DFT results

[r2SCAN molecular dynamics] clean Si(100)-p(2×2) buckled-dimer surface after addition of 3.4 Cl atoms per nm², recoil ejection of SiCl from the surface, entire SiCl fragment knocked perpendicularly away from the surface, initially held by 3 Si–Si bonds with its Si atom 1.94 Å lower than the highest atom, lateral cell area 1.18 nm², 0 K (remark: not checked against measurements): outward kinetic energy left to the SiCl once it has escaped (estimated after a recoil of 9.252 eV) = 0.40 eV